- silicon at the Σ19 (331)[1-10] symmetric tilt grain boundary in face-centered cubic copper, replacing Cu at the most open boundary site, coverage of one solute atom per 1.11 nm²: r2SCAN (remark: this method missed its lab check) ΔE_seg (bulk Cu substitutional reference, negative = exothermic segregation) -0.10 eV